[r2SCAN] YbLuBeSi₂ (space group Cmmm, no. 65): density = 7.50 g/cm³, cohesive energy = 4.38 eV/atom, states at Fermi level = 0.739 per eV per atom
[PBE] YbPd₂Al₃ (space group P6/mmm, no. 191): density = 7.17 g/cm³, energy above competing phases = -8 meV/atom, cohesive energy = 4.02 eV/atom, states at Fermi level = 0.85 per eV per atom
[r2SCAN] Lu₂CuPS₂ (space group C2/m, no. 12): density = 6.96 g/cm³, energy above competing phases = -2 meV/atom, cohesive energy = 5.36 eV/atom
[PBE] Cs₂TlI₃ (space group P3̄m1, no. 164): density = 4.28 g/cm³, energy above competing phases = 9 meV/atom, cohesive energy = 2.50 eV/atom
[r2SCAN] Np3Rh4Ge4 (space group Immm): density = 11.57 g/cm³, energy above competing phases = 29 meV/atom, cohesive energy = 5.37 eV/atom, states at Fermi level = 0.53 per eV per atom
[r2SCAN] P-Ti₃AlC: density = 4.19 g/cm³, energy above competing phases = -10 meV/atom, cohesive energy = 5.72 eV/atom, states at Fermi level = 0.53 per eV per atom
[r2SCAN] KTaO₃ (space group C2/m, no. 12): density = 5.64 g/cm³, energy above competing phases = 55 meV/atom, cohesive energy = 6.34 eV/atom; vs observed: KTaO3 (cubic perovskite, Pm-3m): density = 7.022 g/cm³ (calculated from crystal structure)
[r2SCAN] LiCu₂Al (space group Fm3̄m, no. 225): density = 5.39 g/cm³, energy above competing phases = -13 meV/atom, cohesive energy = 3.45 eV/atom, states at Fermi level = 0.27 per eV per atom